Calculated properties

| Compound | System | Functional | Remark | C 1s BE (vs. E_vac of the adsorbate-free surface, one-point calibration to experiment) [eV] |
|---|---|---|---|---|
| (0001)-oriented α-Al2O3 with its surface hydroxylated to 15.3 bridging OH per nm² | C atom (bonded to O and 2 C; one of 6 alike) of intact adsorbed In(acac)3, adsorbed at a surface density of 0.73 × 10¹⁴ per cm² | r²SCAN ΔSCF on r²SCAN+rVV10 geometries | its lab check passed, but had no case like this; less sure, as electrons probably drifted into a level that the hole pulls down | 291.36 |